Ag₂BaSe₄Si in I4̄2m, tetragonal by GGA-PBEsol -> ΔE_f -0.77 eV per atom
K4HClBr2 in P2/m by HSE06 hybrid DFT -> calculated band gap 4.80 eV